Computed values

At the MS0 level, the tetragonal Zr4N5 (100) surface [I4/m, #87] (14.4 Å film) (remark: doubtful: it includes the strain energy of another functional's geometry) shows a surface energy per unit area of 1.3 J m⁻².